When RhMnNi2Se8 in C2/m, monoclinic is calculated with r2SCAN (remark: not the ground state), the magnetization M is 0.24 μB/atom. When FePd2Ni in I4/mmm is calculated with r2SCAN, the magnetization M is 1.17 μB/atom. When CsEuTe2 in P6_3/mmc, hexagonal is calculated with r2SCAN, the magnetization M is 1.50 μB/atom. We ran r2SCAN on U3ReO12 in Im-3m, cubic (+2.25% biaxial strain in the (110) plane, other dimensions held) and found that its magnetization M is 0.06 μB/atom. We ran GAM on W2Fe3P in P63/mmc and found that its magnetization M is 1.11 μB/atom. When HfVO4 in I-4m2, tetragonal (on the lattice of HfSnO4) is calculated with r²SCAN+rVV10, the magnetization M is 0.17 μB/atom. We ran WC on Y2CoWO6 in R-3, rhombohedral (on the lattice of Y2CoCrO6) and found that its magnetization M is 0.18 μB/atom. We ran sX-LDA on HfSnVS6 in P312, trigonal and found that its magnetization M is 0.20 μB/atom. We ran PBEsol on Zr4Ir2Co in R-3m (at 16 GPa) and found that its magnetization M is 0.09 μB/atom. We ran v2-sregTM on YFe2Sn2 in I4/mmm (on the lattice of YPd2Sn2) and found that its magnetization M is 1.01 μB/atom. We ran r2SCAN on Fe7Ru3PdNi3 in P4mm, tetragonal (remark: doubtful) and found that its magnetization M is 1.50 μB/atom. When Cr4MoN3 in P6_3/mmc, hexagonal is calculated with MS1 (remark: not the ground state), the magnetization M is 1.16 μB/atom. When CsVCl3 in P6_3/mmc, hexagonal is calculated with N12 (remark: doubtful: the run may have ended in a false, metastable or unconverged electronic or spin state), the magnetization M is 0.45 μB/atom. When Fe3Cu5 in P2/m is calculated with PBEsol (remark: doubtful), the magnetization M is 0.00 μB/atom. We ran PBEsol on Ca2Co2Cu in Immm, orthorhombic (spins 120° spiral) and found that its magnetization M is 0.00 μB/atom. We ran PBEsol on Cs2CrF4 in I4/mmm (remark: not the ground state) and found that its magnetization M is 0.00 μB/atom.